Compound; Symmetry; Theory; Result
HgCdPCl; Pna21; r2SCAN+rVV10; formation energy from the elements -0.53 eV atom⁻¹
Ca2NbO4; Pbam; HSE; mean atomic volume 12.8 A^3/atom